Ba2Ta2O7 (space group No. 12), (110) surface, 18.6 Å film by LDA -> ionization potential 6.4 eV